Computed values

Compound, Space group, Case, Functional, Remark, Result
polar orthorhombic (Pca21) Hf0.75Zr0.25O2 with Sc on 12.5% of the cation sites and compensating vacancies on 3.12% of the O sites, -, "stress-free, one quasi-random Hf21Zr7Sc4O62 cell, single domain, axis 1 the long one and 3 along the polarization as counted from fluorite", HSE06, not checked against measurements, piezoelectric constant e31 -0.44 C/m²; piezoelectric constant e32 -1.11 C/m²; piezoelectric constant e15 -0.01 C/m²; piezoelectric constant e24 0.58 C/m²
"F-adsorbed Si(111) (θ = 7.8 F/nm², clean starting surface: 2×2 with adatoms and rest atoms)", -, "removal of one surface atom as SiF2(g), 1.53 nm² cell", HSE06//r2SCAN+rVV10, "not checked against measurements; a rebuilt layer, which a real surface needn't reach; an upper bound", "removal energy (at the easiest site found, with any ligands taken from the surface) 2.02 eV"
zinc-blende BN, -, "Cu at the B position, charge 0, spin 1, about C2v symmetry, nucleus: N with 4 B at 1.55 to 1.57 Å, 3.98 Å from the atom with the most spin, mean of 2 alike", HSE06, -, isotropic ¹⁴N hyperfine coupling a 2.49 MHz; axial ¹⁴N hyperfine coupling b (A∥ = a + 2b) 0.85 MHz; quadrupole coupling eQVzz/h of ¹⁴N -0.13 MHz; field-gradient asymmetry η 0.89; net spin on the atom (in its Voronoi cell) 0.025 electrons; net s spin on the atom (in its PAW sphere) 0.002 electrons
beta-SiC, -, "Co at the Si position, net spin 4 μB at charge -1 and 3 μB at charge -2", HISS, the spin is unsure; such values missed their lab check, emission width at 0 K (hole capture at charge -2) 0.39 eV
interstitial Ga in OH-containing a-SiO2 at one OH group per six Si, -, "charge 0, mean over cells' lowest sites", r2SCAN+rVV10 on r2SCAN geometries, not checked against measurements; the glass is a bond-switching model, solution energy (against bulk Ga) 1.63 eV; solution energy (against a free Ga atom) -1.40 eV
gaseous Ru(CO)(PMe3), -, name: carbonyl(trimethylphosphine)ruthenium, binary-encounter-Bethe (BEB) theory on G0W0 levels//ωB97X-D3(BJ), not checked against measurements; a ground state's spin is unsure, total electron-impact ionization cross section at 8 eV 1.14 Å²; total electron-impact ionization cross section at 10 eV 2.79 Å²; total electron-impact ionization cross section at 12 eV 4.42 Å²; total electron-impact ionization cross section at 15 eV 7.32 Å²; total electron-impact ionization cross section at 20 eV 12.9 Å²; total electron-impact ionization cross section at 30 eV 20.2 Å²
monoclinic ZrO2, P21/c, "Ti on Zr's site, net spin 1 μB at charge -1 and 2 μB at charge -2", r2SCAN, one charge would lose its carrier to a band; the host also self-traps holes; such values missed their lab check, emission width at 0 K (hole capture at charge -2) 0.49 eV
RhAl(110)/FE-ZrO2(001) (Pca2_1)/RhAl(110) junction at zero bias (short circuit), -, "8 cation planes thick, CsCl-type RhAl strained to fit the film, abrupt single-domain model, polarization counted from cubic fluorite, polarized from bottom to top, with one O moved from the film's outermost layer into the electrode at the bottom interface, one per 80 Å², neutral cell", r2SCAN+rVV10, this method missed its lab check; the moved atom left the layer that it was put in, energy to move that O into the electrode 1.39 eV
AlMe2(OiPr) adsorbed on bare wurtzite ZnO(10-10), -, "coverage 0.75 per nm², intact", HSE06-D3//r2SCAN+rVV10, "not checked against measurements; counts from the monomer, though the vapour can be largely dimers", adsorption energy (negative if bound) -3.31 eV
bixbyite-structure In2O3(111) fluorinated to 3.4 F per nm², -, "reaction In* + 3 F* + 2 NMe3(g) → In vacancy + InF3(NMe3)2(g) at a top In atom (originally bonded to 3 O and 3 F), 1.78 nm² cell", ωB97M-V//r2SCAN+rVV10, not checked against measurements, overall reaction energy per atom removed 3.55 eV
C, Fd-3m, "Y on C's site, charge +2, spin 3/2, about C3v symmetry, nucleus: C with 4 C at 1.52 to 1.54 Å, 3.57 Å from the atom with the most spin, mean of 6 alike", PBEsol on HSE06 geometries, the ground state is unsure, isotropic ¹³C hyperfine coupling a 3.95 MHz; axial ¹³C hyperfine coupling b (A∥ = a + 2b) 0.82 MHz; net spin on the atom (in its Voronoi cell) 0.017 electrons
amorphous In-Zn oxide (In:Zn = 1:5), -, "O atom (bonded to 4 Zn; 3.37 Å from the defect) at an O vacancy (charge 0; the missing O was bonded to 4 Zn; nearest metals Zn at 1.7 Å, Zn at 1.7 Å, Zn at 1.8 Å, Zn at 2.4 Å and Zn at 3.2 Å)", r2SCAN, not checked against measurements; a learned potential made the glass; with the core hole its sign may differ, initial-state O 1s binding-energy shift (relative to its element's mean in the defect-free film) 0.35 eV; initial-state O 1s binding-energy shift (relative to the same atom without the defect) 0.08 eV
adsorbate-free InP(110), -, "reaction Ga(C2H5)3(g) → Ga(C2H5)2* + C2H5* (dissociative adsorption; Ga(C2H5)2 goes to the P atom and C2H5 to the In atom) at two top atoms that face each other across a trough (bare In and bare P), 1.47 nm² cell", HSE06-D3(BJ)//r2SCAN+rVV10, not checked against measurements, adsorption energy before reaction (negative if bound) -1.69 eV; reaction energy (from the separated reactants to the product) -1.64 eV
magnesium incorporated at one Sc lattice site 2.6 Å beneath the ScSi(010) surface (Sc-terminated), -, axes c < a < b, r2SCAN+rVV10 on rescaled rev-vdW-DF2 geometries, "the same calculation in rev-vdW-DF2 missed its lab check on pure metals; run without spin, though it may be magnetic", "substitution energy (Mg taken from solid Mg, Sc returned to solid Sc) 1.84 eV"
antipolar orthorhombic (Pbca) HfO2 with Sn on 6.25% of the cation sites, -, "clamped to the polar phase's (001) plane at 0% biaxial strain, in its own lowest orientation, one quasi-random Hf30Sn2O64 cell", r2SCAN, not checked against measurements, theoretical band gap (counting any defect levels) 4.50 eV
amorphous InZnO_x (In/Zn = 1/2), -, "O atom (bonded to 3 In and 1 Zn; 3.93 Å from the defect) at an O vacancy (charge 0; the missing O was bonded to 4 Zn; nearest metals Zn at 1.6 Å, Zn at 1.7 Å, Zn at 1.8 Å, Zn at 2.4 Å and Zn at 3.4 Å)", r2SCAN, not checked against measurements; a learned potential made the glass; with the core hole its sign may differ, initial-state O 1s binding-energy shift (relative to its element's mean in the defect-free film) -0.07 eV; initial-state O 1s binding-energy shift (relative to the same atom without the defect) 0.01 eV